Calculated properties

compound & space group & system & theory & density of states within about 0.2 eV of the Fermi level [states/eV per atom] \\
\hline
CaPt2GaPb & P4/nmm & -2.4% biaxial strain in the (001) plane & LAK & 0.437 \\